rutile SnO₂ (P4₂/mnm), Ga–Ta complex (Ga_Sn–Ta_Sn), charge +1, spin 1/2, about Cs symmetry, nucleus: Sn with 6 O at 2.03 to 2.21 Å, 2.21 Å from the atom with the most spin / HSE06 (remark: the isotropic part lacks core polarization) / isotropic ¹¹⁹Sn hyperfine coupling constant A_iso: 99.2 MHz / ¹¹⁹Sn dipolar hyperfine coupling T (A∥ = a_iso + 2T): 5.94 MHz